{"compound": "carbon vacancy near the interface of SiO2 with the two polar faces of 4H-SiC in model 3", "system": "5.8 Å into the 4H-SiC from interface 2, the C face, (000-1), of 4H-SiC against SiO2, at a site bonded to 4 Si", "method": "DFT-HSE06", "remark": "one site in one model", "net spin magnetic moment in charge state +2 [μB]": 0.00, "minimum silicon–silicon separation across the vacancy in the +2 charge state [Å]": 3.13}